DFT results

compound; space group; method; result; experiment
Tl4V2O7; P-3m1; DFT (r2SCAN); "density ρ 7.21 g/cm³; energy above the convex hull of competing phases -17 meV per atom; atomisation energy per atom 4.74 eV atom⁻¹"; Tl4V2O7 (phase not stated): density = 8.21 g/cm³ (292 K)
anti-CdI2-type ditungsten carbide; -; DFT (r2SCAN); atomic volume 12.5 Å³ per atom; -